DFT results

Calculations on Ca<sub>3</sub>MgO<sub>4</sub> (calcium magnesium oxide) in Cmmm, no. 65 with diffusion Monte Carlo on cohesion (with LDA's fixed nodes, against r2SCAN) yield a DMC correction to the cohesive energy of -0.17 eV per atom. With diffusion Monte Carlo on cohesion (with LDA's fixed nodes, against r2SCAN), we obtain for cubic K2SiH6 in Fm-3m a DMC correction to the cohesive energy of 0.05 eV per atom. Calculations on wurtzite beryllium monoxide in P6<sub>3</sub>mc, no. 186 with diffusion Monte Carlo on cohesion (with LDA's fixed nodes, against r2SCAN) yield a DMC correction to the cohesive energy of -0.20 eV per atom. Calculations on Na<sub>3</sub>YBr<sub>6</sub> (sodium yttrium bromide) in P2<sub>1</sub>/c, no. 14 with diffusion Monte Carlo on cohesion (with LDA's fixed nodes, against r2SCAN+rVV10) yield a DMC correction to the cohesive energy of 0.00 eV per atom. Calculations on B1 baria with diffusion Monte Carlo on cohesion (with LDA's fixed nodes, against r2SCAN) yield a DMC correction to the cohesive energy of -0.17 eV per atom. With diffusion Monte Carlo on cohesion (with LDA's fixed nodes, against r2SCAN+rVV10), we obtain for chalcopyrite BeP<sub>2</sub>Si a DMC correction to the cohesive energy of -0.22 eV per atom. Calculations on Br<sub>2</sub>Ca<sub>2</sub>Se in P-3m1, no. 164 with diffusion Monte Carlo on cohesion (with LDA's fixed nodes, against r2SCAN) yield a DMC correction to the cohesive energy of 0.06 eV per atom. Calculations on BaSrMgTeO6 in P4/nmm with diffusion Monte Carlo on cohesion (with LDA's fixed nodes, against r2SCAN) yield a DMC correction to the cohesive energy of -0.23 eV per atom.